Computed values

Within r²SCAN on HSE06 geometries, a zinc-on-gallium antisite paired with a zinc-on-gallium antisite in indium gallium zinc oxide (InGaZnO$_4$) (P2/m) (Ga and Zn ordered in rows, charge +1, spin 3/2, about Cs symmetry, nucleus: Zn with 4 O at 1.95 to 2.00 Å, part of the defect, 2.52 Å from the atom with the most spin) is found to have a zinc-67 nuclear quadrupole coupling constant (NQCC) of 6.90 MHz and a local spin population from Voronoi analysis of 0.029 electrons.
the elementary step CH$_2$NC(CH$_3$)NC* → CH$_3$CNCH$_2$* + CN* on Ni-terminated δ-phase Ni$_2$Si(100) (b < a < c setting) was studied in rev-vdW-DF2 (remark: not checked against measurements), where its ΔE$_{rxn}$ (species adsorbed separately) equals -0.40 eV.
LuB12 (Fm-3m) (r2SCAN structure) was studied in LAK, where its areal ballistic conductance for transport normal to the (001) plane equals 0.363 ×10¹⁵ S/m², its areal ballistic conductance for transport normal to the (110) plane equals 0.413 ×10¹⁵ S/m² and its areal ballistic conductance for transport normal to the (111) plane equals 0.423 ×10¹⁵ S/m².
The reaction Si-H + H2O → Si-OH + H2 of one molecule with one Si-H bond in amorphous hydrogenated silicon nitride (SiN:H) with 20 atomic percent hydrogen (simulation cell Si$_{44}$N$_{62}$H$_{26}$) (at one 1.48 Å bond picked for a low transition state, with the attacked Si bonded to 1 H and 3 N, and the leaving H to 1 Si, at the transition state) was studied in r²SCAN+rVV10 (remark: the glass is a bond-switching model; other bonds change too), where its imaginary vibrational frequency with the remaining glass atoms frozen equals 696 1/cm, its leaving-group distance d(Si–H_lg) at the attacked Si equals 1.69 angstrom, its internuclear distance r between the attacked silicon and the oxygen of the attacking molecule equals 2.42 angstrom, its separation between the incoming molecule's O and the transferred H equals 1.40 angstrom and its d(H_leaving–H_transferred) equals 0.90 angstrom.
Within HSE06 on r²SCAN geometries, Be substituting for In at the In core of a 90° Shockley partial in indium phosphide (InP) (F$\bar{4}$3m) (Burgers vector 1/6⟨112⟩, line along ⟨110⟩, glide plane (111), core structure: glide set, with the double-period reconstruction, one defect per 16.7 Å of line) (remark: the same calculation in r2SCAN missed its lab check in Si; includes the potential of a charged line, which depends on the cell) is found to have a dislocation binding energy (positive = attractive), E$_F$ at 64% of the gap above the VBM, charge +1 at the core and -1 in the bulk of 0.81 eV and a binding energy to the dislocation in charge state -1 (positive = attractive) of -0.07 eV.
Within r²SCAN on r²SCAN+rVV10 geometries, reacted SiBr4 (split into Br2Si (on Ir) and 2 × Br (on Ir)) on bare Ir(111) surface (adsorbed at a surface density of 0.98 × 10¹⁴ per cm²) (remark: other products may be lower) is found to have a work function after adsorption of 5.15 eV.
Within PBEsol, Li on Co's site in Co (Fm-3m) is found to have a local magnetic moment on the solute atom of 0.0 Bohr magnetons and a ΔM$_{tot}$ (defective minus pristine cell) of -2.0 Bohr magnetons.
Within RPBE//rev-vdW-DF2, the step Rh(CH$_3$CH(CH$_2$)CH$_3$)* → Rh* + CH$_3$CH(CH$_2$)CH$_3$* on the Al/Rh-terminated RhAl(110) surface (remark: this method puts whole depositions too far uphill) is found to have a ΔE$_{rxn}$ (species adsorbed separately) of 0.51 eV.
acid hydrolysis of the Si–C bond in the low-k organosilicate cluster model Si(OH)$_3$-CH$_3$ by aqueous H$_3$O⁺ (3 more waters included explicitly, 1 mol dm⁻³ etchant, proceeds dissociatively) was studied in ωB97M-V/SMD//B3LYP-D4 (remark: this method missed its lab check; no saddle was found, so a constrained structure stands in for it; probably too high, as the hydronium must stay beside the bond), where its electronic energy of TS2 (Si–O bond formation) relative to separated reactants equals 99.2 kJ mol⁻¹.
layered hexagonal GaN, held flat (on a wurtzite-phase (0001) template at -3% epitaxial strain) was studied in HSE06 on r²SCAN+rVV10 geometries (remark: not checked against measurements), where its highest occupied level with respect to that of the wurtzite film, using the anions for alignment equals -0.28 eV and its lowest unoccupied eigenvalue with the wurtzite film's set to zero (anion alignment) equals -0.80 eV.
Pca2_1 ZrO$_2$:(Y,Ce) with 6.25% Y and 3.12% Ce on the cation sublattice and 1.56% charge-compensating V_O on the O sublattice (σ = 0, single SQS configuration, Zr$_{29}$Y$_2$CeO$_{63}$) was studied in r2SCAN (remark: not checked against measurements), where its polycrystalline bulk modulus in the Hill approximation equals 199 GPa and its isotropic aggregate shear modulus, (G$_V$ + G$_R$)/2 equals 95 GPa.
Within harmonic transition-state theory on RPBE//rev-vdW-DF2, the reaction Ti(N(CH3)2)2(NH3)Cl2* → Ti(N(CH3)2)2(HCl)(NH2)Cl* on N/Ti-terminated TiN(100) (remark: probably too high; no saddle, and the path may rise further) is found to have a lg(k$_{fwd}$/s⁻¹) at 200 °C of -15.4, a lg(k$_{fwd}$/s⁻¹) at 300 °C of -10.2, a lg(k$_{fwd}$/s⁻¹) at 400 °C of -6.4 and a log10(k$_{rev}$/s⁻¹) at 300 °C of 0.6.
Within r2SCAN, La$_2$CCl (R$\bar{3}$m) (structure optimized with r2SCAN) is found to have a ⟨v$_F$⟩ of 5.37 ×10⁵ m/s.
MoO2Cl2 adsorbed on a full inhibitor layer of 1,2,4-triazole (bound by triazole + OH* → C2H2N3* + H2O; 3.4 per nm²), less one molecule per cell, on amorphous SiO$_2$ with 4.1 OH/nm² (1.45 nm² periodic slab model) was studied in transition-state theory on rev-vdW-DF2//r²SCAN+rVV10 (remark: not checked against measurements; one patch of a glass that a learned potential made; the slab has a lower form; with estimated vibrations), where its Arrhenius E$_a$ for molecular desorption at 400 °C equals 0.91 eV, its log10 of the rate constant for non-dissociative desorption in s⁻¹ at 250 °C equals 8.8, its log10 of the rate constant for non-dissociative desorption in s⁻¹ at 400 °C equals 10.7 and its log10 of the rate constant for non-dissociative desorption in s⁻¹ at 550 °C equals 11.9.
The removal of one surface atom as GaCl3(g) on hydroxylated β-Ga2O3(010), with 5.8 terminal OH and 5.8 bridging OH per nm², after adsorbing 2.9 HCl per nm² (1.37 nm² cell) was studied in HSE06//r²SCAN+rVV10 (remark: not checked against measurements; an upper bound), where its E$_{rem}$, lowest value among the sites found, any ligands sourced from the surface equals 2.66 eV.
An In atom (neighbours O at 2.10, 2.13, 2.19, 2.20, 2.27 and 2.37 Å; nearest metal In at 3.06 Å; 5.25 Å from the defect) at an O vacancy (charge +1; the missing O was bonded to 2 In and 1 Zn; nearest metals In at 2.1 Å, In at 2.3 Å, Zn at 2.3 Å, In at 3.0 Å and In at 3.2 Å) in amorphous multicomponent oxide with In, Ga and Zn cations in a mole ratio of 2:1:3 was studied in LAK on r²SCAN geometries (remark: not checked against measurements; a learned potential made the glass; the isotropic part lacks core polarization; this form is never the stable one in HSE06), where its isotropic ¹¹⁵In HFCC equals 81.0 MHz, its ¹¹⁵In hyperfine interaction along the principal axis of weakest coupling equals 77.0 MHz, its intermediate-magnitude principal value of the ¹¹⁵In hyperfine tensor equals 77.0 MHz and its largest-magnitude principal value of the ¹¹⁵In hyperfine tensor equals 88.0 MHz.